Calculations on C54 Al₂Ru (biaxial ε∥ = -0.5%, (100) plane) with r2SCAN yield a longest Al bond length in the first coordination shell of 2.723 Å and an out-of-plane strain normal to (100) of 0.251 %.

Calculations on the Ti-Ni-Al compound TiNiAl₂ in P4/mmm, no. 123 with HSEsol yield a calculated energy gap of 0.00 eV.

Calculations on SrAu2Te2 in P-3m1 with rev-vdW-DF2 yield a G_Hill of 15.04 GPa, an isotropic Young's modulus in the Voigt–Reuss–Hill (VRH) scheme of 39.91 GPa, a stiffness matrix element C11 of 105.5 GPa, a stiffness matrix element C12 of 55.53 GPa, a stiffness matrix element C13 of 21.30 GPa and a stiffness matrix element C33 of 29.24 GPa.

Calculations on ordered In₁.₂₅Al₀.₇₅NSb in R3m, no. 160 with HSE06 yield a calculated energy gap of 0.00 eV.